Computed values

Q: What does r2SCAN+D3(BJ) give for alpha-KrF2 (I4/mmm) (at 1 GPa)?
A: The cell volume per atom is 17.2 Å3/atom.

Q: What does DFT-PBEsol give for Nb3Pt5 (P4/mmm) (remark: without LO-TO splitting)?
A: The highest-frequency Γ mode without LO–TO splitting is 248 cm⁻¹.

Task: estimate the rev-vdW-DF2 result for TiVPtS6 (Cm) (-3% biaxial strain in the (010) plane, other dimensions held).
Answer: largest single-site spin moment (m_max) 0.882 μB, elastic strain energy 12.98 meV/atom and ⟨σ_∥⟩ (tension positive) -3.855 GPa

Q: What does DFT (LDA) give for CdAu5P (P4/mmm)?
A: The calculated band gap E_g is 0.00 eV.

Q: What does PET-OMAD-S (machine-learned potential) give for In5AlP4Sb2 (Cm)?
A: The lowest optical phonon frequency at Γ (imaginary shown as negative) is 36.30 cm⁻¹.

Q: What does DFT-r2SCAN give for Cu3Sn2Sb (P4/mmm) (remark: doubtful)?
A: The RI at 589 nm is 1.618.

Q: What does DFT-HSE06 give for Rb2GeBr3Cl2I (P1) (Cm order with 40% unlike pairs)?
A: The calculated band gap E_g is 1.43 eV.

Task: estimate the rSCAN result for alpha-cristobalite silicon(IV) oxide (P4_12_12).
Answer: electron effective mass 0.53 m_e
As measured, SiO2 (amorphous) has an electron mass of 0.5 m_e (film, tunnelling effective mass, thermally grown thin oxide, Fowler-Nordheim tunnelling).